First-principles data

Li2Sn5 (space group P4/mbm), r2SCAN structure | HSE06 | product ρλ of resistivity and mean free path (constant mean free path, along a) 10.4 ×10⁻¹⁶ Ω m² | product ρλ of resistivity and mean free path (constant mean free path, along c) 9.95 ×10⁻¹⁶ Ω m² | product ρλ of resistivity and mean free path (constant mean free path, from the conductivity's mean over directions) 10.2 ×10⁻¹⁶ Ω m²
ZrPtGa (space group P-62m) | PBEsol (remark: not checked against measurements; the phonons aren't converged; the lattice has imaginary phonons at 295 K in one or more functionals) | product ρλ of resistivity and mean free path (constant mean free path, along a) 345 ×10⁻¹⁶ Ω m² | product ρλ of resistivity and mean free path (constant mean free path, along c) 9.66 ×10⁻¹⁶ Ω m² | product ρλ of resistivity and mean free path (constant mean free path, averaged over directions) 27.5 ×10⁻¹⁶ Ω m²